First-principles data

the learned potential PET-MAD, at its own relaxed structure and not DFT's gives KPd<sub>2</sub>In<sub>3</sub> (No. 191) a MLIP-optimized volume of 24.25 Å3/atom, a formation energy ΔE<sub>f</sub> predicted by a machine-learned interatomic potential (MLIP) for its own relaxed structure of -0.398 eV atom⁻¹ and a distance to the convex hull for the structure optimised solely with a machine-learnt potential of 79 meV atom⁻¹.